With HSEsol, we obtain for tetragonal dicobalt boride (Co₂B) [#140] a lattice constant a of 4.873 Å and a lattice constant c of 4.269 Å. When it is measured, a = 5.016, c = 4.221 Å (C16 type).